Within PBEsol, Cl₄F₂GeRb₂ in I4/mmm is found to have an E_form of -1.89 eV atom⁻¹.